* clean Si(100)-p(2×2) with buckled dimers, band of the C-H stretch of CH3 bonded to N (mixed with the antisymmetric C-H stretch of CH3 bonded to N; the higher in wavenumber of 2 such; one mode per cell) at the reacting site after the step HfCp(NMe2)3 → Hf(C5H5)(NMe2)2* + NMe2*, 1.2 nm² cell: r2SCAN+rVV10 (remark: not checked against measurements; the product may have lower forms) infrared intensity (per cell, field normal to the surface) 20 km/mol
* clean h-La$_2$O$_3$(0001) surface, band of the antisymmetric C-H stretch of CH3 bonded to Si (the higher in wavenumber of 2 such; one mode per cell) at the reacting site after the step SiMe3(NMe2) → SiMe3* + NMe2*, 1.2 nm² cell: PBEsol (remark: not checked against measurements; the product may have lower forms; rough, from few k-points) infrared intensity (per cell, summed over both in-plane directions) 1.7 km/mol
* adsorbate-free monoclinic HfO$_2$($\bar{1}$11), band of the Hf-O stretch of O bonded to three Hf and Mo (mixed with the Mo-O stretch of O bonded to three Hf and Mo; one mode per cell) at the reacting site after the step MoCl5 → MoCl4* + Cl*, 1.3 nm² cell: PBEsol (remark: not checked against measurements; the product may have lower forms; less sure, as it couples to atoms that were held) infrared intensity (per cell, field normal to the surface) 42 km/mol
* NH$_2$/NH-terminated β-Si$_3$N$_4$(0001) (6.0 NH$_2$ nm⁻², 6.0 NH nm⁻²), band of the symmetric N-H stretch of weakly hydrogen-bonded NH2 bonded to Si (3 modes per cell) at the reacting site before the step N-H* + RuCp2 → N-Ru(C5H5)* + CpH, 1.5 nm² cell: PBEsol (remark: not checked against measurements; rough, from few k-points) infrared intensity (per cell, summed over both in-plane directions) 760 km/mol
* OH-terminated α-cristobalite SiO$_2$(101) with 4.9 single Si-OH groups per nm², band of the bend of OH bonded to Si (mixed with the Si-O stretch of OH bonded to Si; motion of the slab's own bonds; one mode per cell) at the reacting site before the step O-H* + RuCp2 → O-Ru(C5H5)* + CpH, 1.6 nm² cell: rev-vdW-DF2 (remark: not checked against measurements) infrared intensity (per cell, field normal to the surface) 11 km/mol
* amorphous InGaZnO$_4$ with 6.9 OH/nm², band of the O-H stretch of OH bonded to Ga (one mode per cell) at the reacting site after the step O-Si(SiCl3)Cl2* + H2O → O-Si(SiCl3)Cl(OH)* + HCl (earlier: Si2Cl6 binds at O-H and loses Cl as HCl; SiCl3 = trichlorosilyl), 1.2 nm² cell: PBEsol (remark: not checked against measurements; one small patch, and a learned potential made the glass; another conformer than in r2SCAN+rVV10; the product may have lower forms) infrared intensity (per cell, field normal to the surface) 3.8 km/mol
* AlN(10$\bar{1}$0) with 1 ML NH$_2$ atop surface Al and 1 ML H atop surface N (one per site), band of the bend of NH bonded to Al and Hf (mixed with the bend of NH bonded to three Al; the higher in wavenumber of 2 such; one mode per cell) at the reacting site before the step N-H* + N-Hf(NH2)3* → (N)2Hf(NH2)2* + NH3 (earlier: HfCl4 binds at N-H and loses Cl as HCl, then NH3 replaces the grafted group's Cl with NH2, releasing HCl (three times)), 0.9 nm² cell: PBEsol (remark: not checked against measurements; another conformer than in r2SCAN+rVV10; rough, from few k-points) infrared intensity (per cell, summed over both in-plane directions) 220 km/mol
* (2×1)-reconstructed Si$_{0.5}$Ge$_{0.5}$(100) surface with each dimer atom capped by a single H, band of the twist of CH2 bonded to C and N (3 modes per cell) at the reacting site after the step Si-H* + Hf(NEtMe)4 → Si-Hf(NEtMe)3* + HNEtMe, 1.2 nm² cell: rev-vdW-DF2 (remark: not checked against measurements; one random arrangement of the alloy; the product may have lower forms) infrared intensity (per cell, field normal to the surface) 3.5 km/mol